Calculated properties

We ran HSE06 on a Cu atom occupying a Si lattice site (Cu_Si) in 3C-SiC (3C polytype, charge 0, spin 3/2, about Td symmetry, nucleus: Si with 4 C at 1.88 to 1.89 Å, 5.34 Å from the atom with the most spin, mean of 12 alike) (remark: the isotropic part lacks core polarization) and found that its ²⁹Si isotropic hf coupling (A_xx + A_yy + A_zz)/3 is 0.54 MHz and its ²⁹Si dipolar hyperfine coupling T (A∥ = a_iso + 2T) is -0.06 MHz.
We ran rev-vdW-DF2 on the AbBcBbA BcCaCcB → AbBcBbA CaAbAaC interlayer slide in parallel bilayer WGe2N4 (atomic planes listed from the bottom, A/B/C for anions and a/b/c for cations) (remark: the same calculation in r2SCAN+rVV10 missed its lab check) and found that its shear soliton width (Frenkel-Kontorova model) is 6.45 nm.
We ran a mean-field microkinetic model on optB88-vdW//rev-vdW-DF2 (worse than guessing on published processes) on thermal atomic layer deposition of ruthenium on Ru(10-11) from (ethylbenzene)(1,3-cyclohexadiene)ruthenium and then NH3 (doses: 10 Pa for 2 s then 100 Pa for 10 s, with 5 s purges, PhEt: ethylbenzene, chd: 1,3-cyclohexadiene) (remark: this model missed its lab check; the model has no sink for the precursor's carbon, so any that stays limits growth; no growth of Ru, with solid C favoured; that may be false, as this functional puts deposition too far uphill) and found that its net growth per cycle (GPC) of Ru at 100 °C is 0.00 atoms/nm², its net growth per cycle (GPC) of Ru at 200 °C is 0.00 atoms/nm² and its net growth per cycle (GPC) of Ru at 300 °C is 0.00 atoms/nm².
We ran HSE06//r2SCAN+rVV10 on the removal of one surface atom as GeO(g) on H-terminated Si0.5Ge0.5(100)-(2×1) (one H per dimer atom) after adsorption of 13.1 O atoms/nm² (1.23 nm² surface cell) (remark: not checked against measurements; a rebuilt layer, which a real surface needn't reach; an upper bound; one random arrangement of the alloy) and found that its E_rem, lowest value among the sites found, any ligands sourced from the surface is 3.47 eV.
We ran HSE06 on F on O's site next to interstitial H in alpha-Al2O3 (R-3c) (net spin 1 μB at charge +1 and 0 μB at charge 0) (remark: one charge is never the lowest (negative U); one vibration describes it poorly; such barriers missed their lab check, and real ones can be far lower) and found that its classical electron capture barrier at charge +1 from the configuration coordinate diagram is 0.60 eV, its nonradiative electron capture barrier in the Marcus approximation, charge state +1 before capture is 0.15 eV, its classical thermal barrier for hole capture from the 1D configuration-coordinate model, starting charge state 0 is 0.18 eV and its activation barrier for capture of a hole at charge 0, Marcus model is 0.11 eV.
We ran binary-encounter-Bethe (BEB) theory on G0W0 levels//ωB97X-D3(BJ) on gaseous WCl5(OSiMe3) (name: pentachloro(trimethylsiloxo)tungsten) (remark: not checked against measurements) and found that its total electron-impact ionization cross section at the peak is 36.5 Å² and its peak position of the electron-impact ionization cross section is 70 eV.
We ran HSE06 on Cu on Ti's site in anatase TiO2 (I41/amd) (net spin 3 μB at charge 0 and 2 μB at charge -1) (remark: the same atoms are lower as another defect; the host also self-traps holes; from an extrapolated curve; such barriers missed their lab check, and real ones can be far lower) and found that its classical thermal barrier for hole capture from the 1D configuration-coordinate model, starting charge state -1 is 0.02 eV and its activation barrier for capture of a hole at charge -1, Marcus model is 0.02 eV.
When an In atom occupying a Ga lattice site paired with a missing O atom (In_Ga–V_O) in β-Ga2O3 (C2/m) (charge +1, spin 1/2, on the Ga site with 4 O at a mean 1.84 Å and the O site with 3 Ga at a mean 1.91 Å, about Cs symmetry, nucleus: In with 3 O at 2.05 to 2.07 Å, part of the defect and with the most spin) is calculated with HSE06 (remark: this charge is never the stable one; the isotropic part lacks core polarization), the isotropic hyperfine coupling constant a_iso for ¹¹⁵In is 4599 MHz and the b(¹¹⁵In) (A∥ = a + 2b) is 120 MHz.
When the homogeneous gas-phase step Cu(Me-amd) + H ⟶ Cu(CH3NC(CH3)NCH2) + H2, with Me-amd = N,N'-dimethylacetamidinate (Me-amd: N,N'-dimethylacetamidinate) is calculated with ωB97X-D3(BJ), the C–H bond distance (reacting bond, first reactant) is 1.10 Å, the Mayer bond order in reactant 1 of the C–H bond involved in the reaction is 0.97, the first reactant's Hirshfeld charge on copper is 0.38 e and the Hirshfeld charge q(C) at the first reactant's reaction site is -0.08 e.
When gaseous TaCl5(NH3) (name: amminepentachlorotantalum) is calculated with G0W0@ωB97X-D3(BJ)//ωB97X-D3(BJ) (remark: not checked against measurements), the E_B of occupied level 1 (numbered from the HOMO, degenerate levels grouped) is 10.7 eV, the E_B of occupied level 2 (numbered from the HOMO, degenerate levels grouped) is 11.4 eV, the E_B of occupied level 3 (numbered from the HOMO, degenerate levels grouped) is 11.7 eV, the E_B of occupied level 4 (numbered from the HOMO, degenerate levels grouped) is 12.8 eV, the E_B of occupied level 5 (numbered from the HOMO, degenerate levels grouped) is 13.2 eV and the E_B of occupied level 6 (numbered from the HOMO, degenerate levels grouped) is 13.5 eV.
We ran r2SCAN molecular dynamics on the recoil ejection of Hf from the surface of reconstructed clean monoclinic HfO2(001) in which each replaced O then gave way to 2 F, at 2.8 per nm² (surface-normal outward recoil, E_r = 17.24 eV, Hf with 4 Hf-O / 2 Hf-F bonds to the surface, 1.21 Å below the topmost atom, lateral cell 1.06 nm², 0 K, one trajectory) and found that its net potential-energy increase ΔE_p after 145.09 fs is 11.37 eV and its net potential-energy increase ΔE_p after 188.08 fs is 11.95 eV.
When an Al vacancy near the interface of pseudomorphic Al0.25Ga0.75N on GaN(0001) (distance 1.6 Å into the Al0.25Ga0.75N from interface 1, Ga-face GaN(0001) against Al0.25Ga0.75N, site coordinated by 4 N) is calculated with HSE06 (remark: one site in one model), the total spin moment in charge state -1 is 2 μ_B, the shortest distance between N atoms on opposite sides of the vacancy, charge state -1 is 3.45 Å and the maximum Hirshfeld spin moment on a single atom (N), charge state -1 is 0.74 μ_B.